First-principles data

* Si in Fd3̄m, cubic, ordered alloy with C on 1 of 32 Si sites, neutral Si31C cell of symmetry I-43m, in tension along [111], other stresses relaxed: DFT-r2SCAN elastic strain energy per atom under a tensile strain of 12.8% 167.3 meV atom⁻¹